{"compound": "cubic C1 Hf4", "space_group": "Pm-3m, cubic", "method": "r2SCAN meta-GGA", "remark": "doubtful", "volume [Å³ per atom]": 18.8}
{"compound": "CrIrNi", "space_group": "P21/m", "method": "r2SCAN meta-GGA", "volume [Å³ per atom]": 12.0}
{"compound": "orthorhombic As1 Mo2 P1", "space_group": "Pmm2, orthorhombic", "system": "4/4 superlattice", "method": "r2SCAN meta-GGA", "density [g/cm³]": 8.079, "mean distance to the nearest neighbour [Å]": 2.491, "lattice constant a [Å]": 3.248, "lattice constant b [Å]": 3.293, "lattice constant c [Å]": 22.89, "mean distance from P to its 6 nearest neighbours [Å]": 2.475}
{"compound": "trigonal Bi2 Cl1 I1 Se2", "space_group": "P3m1, trigonal", "system": "2/2 superlattice", "method": "optPBE-vdW", "calculated band gap [eV]": 0.82}